Computed values

Within r2SCAN+D3(BJ), Se<sub>As</sub> in As1 P3 [R3m] (1 out of 16) (remark: doubtful: it includes the strain energy of another functional's geometry) is found to have a substitution energy of 0.94 eV. Within HSE06+D3(BJ), Ge<sub>Ga</sub> in GaI<sub>2</sub> (gallium diiodide) [C2/m] (1 out of 8) (remark: doubtful) is found to have a substitution energy of 1.75 eV. Te<sub>Sn</sub> in rock salt tin selenide (1 out of 16) was studied in PET-OMat-S (machine-learned potential), where its substitution energy equals 1.44 eV. Bi<sub>Ca</sub> in Ca1 O2 Zn1 [Pnma] (1 out of 8) was studied in DFT-LDA (remark: doubtful: it includes the strain energy of another functional's geometry), where its substitution energy equals 6.22 eV. S<sub>P</sub> (site 2 of 3) in As1 In6 P5 [P-4m2] (1 out of 10) was studied in r²SCAN, where its substitution energy equals 0.30 eV. Within r²SCAN, Lu substituting for In in AgInTe2 [I-42d] (1 in 8) is found to have a substitution energy of -1.79 eV. Within HSE, V substituting for Ta in Ta2Pd3 [I4/mmm] (1 in 10) is found to have a substitution energy of 0.22 eV. Te substituting for S in Ag2CuSbS4 [I-42m] (1 in 16) was studied in SevenNet-l3i5 (machine-learned potential), where its substitution energy equals 0.24 eV. Within HSE, Cd<sub>Cu</sub> in Cu1 Sb1 Sn1 [F-43m] (1 out of 8) (remark: doubtful: it includes the strain energy of another functional's geometry) is found to have a substitution energy of 0.45 eV. Within GGA-PBEsol, Al<sub>Pb</sub> (site 2 of 2) in Hg1 Pb3 Se6 Sn2 [P-1] (1 out of 9) is found to have a substitution energy of -0.22 eV. Within HSE, Fe<sub>Cu</sub> in Cu1 Mg6 Pd2 [P-3m1] (1 out of 4) is found to have a substitution energy of 1.03 eV. In<sub>Ga</sub> in Ga1 Rh7 [Fm-3m] (1 out of 4) was studied in HSE, where its substitution energy equals 0.77 eV. Sr substituting for Ta in Ba2BiTaO6 [R-3] (1 in 4) was studied in GGA-PBEsol (remark: doubtful), where its substitution energy equals 6.31 eV. Within r²SCAN, In<sub>Ti</sub> (15-fold site) in D88 pentatitanium trisilicide (1 out of 20) is found to have a substitution energy of 1.90 eV. Within HSE, Ge substituting for As in Ba2As [Pnma] (1 in 8) is found to have a substitution energy of 1.14 eV. Within DFT-LDA, Au<sub>Cd</sub> (site 2 of 2) in Cd5 Hg1 Se6 [P31m] (1 out of 15) (remark: doubtful: it includes the strain energy of another functional's geometry) is found to have a substitution energy of 2.32 eV. Within r²SCAN, Zr<sub>Ta</sub> (site 1 of 2) in Mn1 S4 Se2 Ta2 [P3m1] (1 out of 8) (remark: not the ground state; doubtful: it includes the strain energy of another functional's geometry) is found to have a substitution energy of -0.85 eV. Within GGA-PBEsol, Sn<sub>Te</sub> in chalcopyrite copper gallium telluride [I-42d] (1 out of 16) is found to have a substitution energy of 1.27 eV. Within GGA-PBEsol, Li substituting for Cu in Ti2FePt2CuAl2 [P-4m2] (1 in 4) is found to have a substitution energy of -0.33 eV. Within PET-OMat-S (machine-learned potential), Ba<sub>Sr</sub> (site 2 of 2) in O9 Ru1 Sr3 Ti2 [P-3m1] (1 out of 6) is found to have a substitution energy of 0.41 eV. Within GGA-PBEsol, Li<sub>Na</sub> in Na2 S6 Sn2 Zn1 [Fdd2] (1 out of 8) is found to have a substitution energy of 0.05 eV. Within r2SCAN+rVV10, As substituting for Mo in 3R-MoS2 [R3m] (1 in 16) (remark: doubtful: it includes the strain energy of another functional's geometry) is found to have a substitution energy of 5.64 eV. Within AM05, Sn<sub>Al</sub> (next to 4 As) in Al3 As2 Ga1 P2 [P-4m2] (1 out of 12) is found to have a substitution energy of 1.54 eV. Within r²SCAN, Re substituting for Si (site 1 of 2) in SiO2 [C2/c] (1 in 18) is found to have a substitution energy of 7.77 eV.